Calculated properties

crystal  method  long-wave birefringence by independent particles on HSE06's bands  long-wave refractive index by independent particles on HSE06's bands  lab value
beta′-molybdic anhydride  HSE06 with independent particles, at long wavelengths  0.143  2.30  MoO3 (Pnma): refractive index = 2.3